First-principles data

Ni3N(0001) with a tetragonal YSi2(001) overlayer / r2SCAN+rVV10 / work of separation 4.24 J m⁻² / minimum interfacial distance 2.07 Å / interfacial contact potential -0.74 eV
monoclinic HfZrO4(102) [ferroelectric hafnia (210)] with a Ti2AlN(0001) overlayer / r2SCAN+rVV10 (remark: this method failed a lab check: work of separation) / work of separation 2.25 J m⁻²